formula; symmetry; theory; D(E) averaged from about 0.2 eV below to about 0.2 eV above EF [states/eV per atom]
WTl2Br6; I4/m; r2SCAN meta-GGA; 1.191